The reaction O-SiMe3* + TiCl4 → O-TiCl3* + SiMe3Cl (inhibitor's displacement; following O-H* + SiMe3(NMe2) → O-SiMe3* + HNMe2; the grafted Si is bonded to one O of the surface) on OH-terminated α-Al2O3(0001) with a bridging-OH coverage of 15.3 per nm² (A = 1.37 nm² per surface cell) was studied in r2SCAN+rVV10 (remark: not checked against measurements; other bonds change too), where its ΔE_rxn from the separated reactants to the separated products equals 0.59 eV, its reaction energy from separated reactants to adsorbed products, before desorption equals -0.05 eV and its desorption energy E_des (gaseous product) equals 0.65 eV.

The reaction O-H* + HfCp(NMe2)3 → O-Hf(C5H5)(NMe2)2* + HNMe2 (HfCp(NMe2)3 = (cyclopentadienyl)tris(dimethylamido)hafnium) at a full inhibitor layer of methanesulfonic acid (bound by MeSO3H + OH* → CH3SO3* + H2O; 3.4 per nm²), less one molecule per cell, on a-SiO2 with a surface OH coverage of 4.1 per nm² (A = 1.45 nm² per cell) was studied in ωB97M-V//r2SCAN+rVV10 (remark: not checked against measurements; one patch of a glass that a learned potential made; the slab has a lower form), where its ΔE_rxn (separated reactants → separated products) equals -0.75 eV.